DFT results

Within HSE, substitutional molybdenum on the germanium site (MoGe) in rhombohedral GeSb2Te4 (GST124) [R3m, #160] (1 in 4) (remark: doubtful: the moment doesn't fit the electron count, so bands are partly filled on this k-mesh) is found to have a theoretical gap between filled and empty levels of 0.000 eV, a net spin moment of the cell of 3 μB and a largest spin moment on one atom of 2.471 μB. The (100) surface of Mg6AuGa [I4/mmm] (9.8 Å film) was studied in HSE (remark: doubtful: it includes the strain energy of another functional's geometry), where its surface energy equals 0.62 J/m². A (010) film of As2 Co2 Ni3 (about 11 Å thick (on the ordered crystal's own axes), with Mn for the outermost Co) was studied in GGA-PBEsol, where its mean distance to the nearest neighbour equals 2.312 Å, its height between the outermost atoms equals 10.59 Å and its distance from a replaced site to the nearest atom of the rest of the film equals 2.379 Å. Within DFT-LDA, Sb substituting for Se in CsHSe [R3m] (1 in 16) is found to have a net spin moment of the cell of 1 μB and a largest spin moment on one atom of 0.929 μB. Neutral hydrogen at an interstitial site (H_i) in rhombohedral Ag5 Pt3 [R-3m, #166] (32-atom cell, Pt-rich) was studied in HSE (remark: doubtful: it includes the strain energy of another functional's geometry), where its formation energy equals -0.18 eV. Within r²SCAN+D3(BJ), substitutional calcium on the strontium site (CaSr) in monoclinic Bi2 O4 Sr1 [C2/m, #12] (1 in 4) is found to have a lattice constant a of 19.23 Å, a lattice constant b of 4.305 Å, a lattice constant c of 5.997 Å, a mean distance from the doped site to its 7 nearest neighbours of 2.531 Å and a change in volume per atom of -1.465 %. The (110) face of cubic double perovskite BYNO (8.9 Å film) was studied in GGA-PBEsol, where its electron affinity equals 3.00 eV. Within HSE, the (001) surface of NiAuSn4 [P21/c] (6.6 Å film) is found to have a density of states within about 0.2 eV of the Fermi level of 0.443 states/eV per atom. Within r²SCAN, substitutional cadmium on the gallium site (CdGa) in trigonal Al3 Ga2 Ni1 Sc3 [P31m, #157] (1 in 6) is found to have a substitution energy of 1.39 eV. Within GGA-PBEsol, neutral helium at an interstitial site (He_i) in tetragonal Ba2 O5 Ti2 [P4/mmm, #123] (36-atom cell, from the pure elements) is found to have a formation energy of 1.15 eV. monoclinic Al2 As1 In2 Sb3 [C2, #5] was studied in r²SCAN, where its hole mass (harmonic mean over directions) equals 0.132 m_e, its shear modulus (Hill average) equals 29.20 GPa, its Young's modulus (Hill average) equals 74.08 GPa, its energy of mixing from In4AsSb3 and Al4AsSb3 in the I-42m structure equals 0.348 meV/atom, its Poisson's ratio (Hill average) equals 0.268 and its Vickers hardness (empirical estimate) equals 4.410 GPa. A neutral Si-on-Ge antisite in YIr6Ge3Si [P-6m2] (33-atom cell) was studied in GGA-PBEsol, where its density of states within about 0.4 eV of the Fermi level equals 0.362 states/eV per atom. rhombohedral Au6 Rb2 Si1 Sn1 [R3m, #160] was studied in revTPSS (remark: doubtful: it includes the strain energy of another functional's geometry), where its energy of mixing from RbAu3Si and RbAu3Sn in the R3m structure equals -6.801 meV/atom. Within HSE, the (100) surface of ScPd5Ag2 [I4/mmm] (4.0 Å film) is found to have a density of states within about 0.2 eV of the Fermi level of 0.248 states/eV per atom. Within GGA-PBEsol, a neutral Cd interstitial in Cs2KCdF6 [C2/m] (30-atom cell, from the pure elements) is found to have a formation energy of -3.72 eV. Within GFN1-xTB (tight binding), Li substituting for Pt in PtS [P42/mmc] (1 in 16) (remark: doubtful: it relaxed to a cell whose proportions differ from the given one's by over 8%) is found to have a theoretical gap between filled and empty levels of 0.000 eV.